compound  space group  theory  density [g cm⁻³]  decomposition energy ΔEd (compound minus competing phases) [meV per atom]  E_coh [eV atom⁻¹]  Fermi-level density of states [per eV per atom]
Ru4Ir6Sb11Te9  P1  r²SCAN+rVV10  9.93  21  4.61  0.09